Computed values

Task: estimate the r2SCAN+rVV10+SOC result for Bi substituting for Sn (site 3 of 5) in CdSn5O6 (P1) (1 in 15).
Answer: calculated largest spacing between adjacent energy levels near the Fermi level 0.381 eV and calculated energy gap between occupied and unoccupied states 0.000 eV

Task: estimate the GGA-PBEsol result for MgPb$_{2}$SSe$_{2}$(11$\bar{2}$0) surface (P3m1, no. 156) (film thickness 4.1 Å).
Answer: surface energy per unit area 0.3 J/m²

Q: What does GGA-PBEsol give for a (100) film of CaIrP (about 8 Å thick (on the ordered crystal's own axes), with Sr for the outermost Ca)?
A: The calculated bandgap is 0.0 eV.

Task: estimate the MACE-MPA-0 (machine-learned potential) result for Ru$_{3}$Rh$_{3}$Co (R3m, no. 160).
Answer: single-crystal elastic constant C44 140.5 GPa, Poisson's ratio from the Hill-averaged bulk and shear moduli 0.259, speed of sound (longitudinal, polycrystalline) 6.568 km/s, polycrystalline shear wave velocity 3.744 km/s and Debye temperature Θ$_{D}$ from the average sound velocity 516.6 K

Task: estimate the LDA result for N substituting for Se (NSe) (next to 2 Ti and 1 Zr) in ZrTiSe$_{4}$ (P2/m, no. 10) (substituted fraction x = 1/16).
Answer: substitutional energy 0.1 eV

Task: estimate the r2SCAN+SOC result for W substituting for Nb (WNb) in NbMo$_{7}$ (P4/mmm, no. 123) (substituted fraction x = 1/4).
Answer: DOS near E$_{F}$ (about ±0.4 eV) 0.520 states/eV per atom

Task: estimate the r²SCAN result for Ag substituting for Pd (AgPd) (site 1 of 3) in Pd$_{2}$Au$_{3}$Cu (C2/m, no. 12) (substituted fraction x = 1/12).
Answer: unit cell dimension a 4.091 Å, unit cell dimension b 12.33 Å, c lattice constant 7.481 Å, doped-site bond distance d$_{avg}$, averaged over the 12 nearest neighbours 2.868 Å and volume change per atom 0.417 %

Q: What does SevenNet-0 (machine-learned potential) give for In substituting for Nb (InNb) in D022 NbPd$_{3}$ (I4/mmm, no. 139) (substituted fraction x = 1/9)?
A: The substitutional energy is -0.3 eV.